compound  space group  system  theory  density of states within about 0.4 eV of the Fermi level [states/eV per atom]
AuIn3Pd5  P6_3/mcm  Zn replacing Pd (ZnPd) (14-fold site), 1 of 20 replaced  AM05  0.367
RuO2  P42/mnm  Se substituting for O, 1 in 16  DFT-HSE06  0.284